According to B3LYP-D4/C-PCM with no outer waters, [MoOF(OH)3]⁻ in aqueous solution (distorted square pyramidal, doublet) has a d(Mo–F) of 1.977 angstrom, a molybdenum–oxo bond distance of 1.699 angstrom and a bond length R(Mo–OH) of 1.964 angstrom.
According to B3LYP-D4/C-PCM with no outer waters, [MoF(OH)2(H2O)3]⁰(aq) (octahedral structure, 2S + 1 = 4) has a d(Mo–F) of 2.019 angstrom, a bond length R(Mo–OH) of 2.040 angstrom, a shortest Mo–O(water) distance of 2.225 angstrom and a longest Mo–OH2 bond length of 2.264 angstrom.